When Nb2CAs MAX phase [P63/mmc] is calculated with OFR2, the G (polycrystalline average) is 128 GPa, the isotropic Young's modulus is 321 GPa, the isotropic Poisson's ratio is 0.255, the elastic stiffness constant C11 is 347 GPa, the elastic stiffness constant C12 is 123 GPa and the elastic stiffness constant C13 is 165 GPa.

When L21 GaMnRu2 is calculated with vdW-DF2, the unit-cell parameter a is 6.135 angstrom. In experiments on it, a = 5.992 Å (L21, 298 K).

When MoCeO4Cl [Pc] is calculated with optB86b-vdW, the computed electronic band gap is 0.00 eV.

When α-tungsten hexachloride is calculated with HSEsol, the unit-cell parameter a is 6.320 angstrom and the c-axis length is 17.214 angstrom. Measurements on it find a = 6.088, c = 16.68 Å (α).